Compound & Space group & System & Theory & Remark & Principal ⁹¹Zr hyperfine value (smallest in size) [MHz] & Principal ⁹¹Zr hyperfine value (middle in size) [MHz] & Principal ⁹¹Zr hyperfine value (largest in size) [MHz] \\
\hline
monoclinic zirconium oxide & P2$_1$/c & native Zr interstitial, charge +3, spin 1/2, about C1 symmetry, nucleus: Zr with 7 O at 2.03 to 2.38 Å and 1 Zr at 2.57 Å, part of the defect and with the most spin & HSE06 & hardly checked against measurements for such a metal; much of the isotropic part may be the PAW potential's error; the isotropic part is numerically unsure by about 3 MHz; the orbital term is left out, and may be large; the isotropic part lacks core polarization & 0.15 & 51.0 & 61.9 \\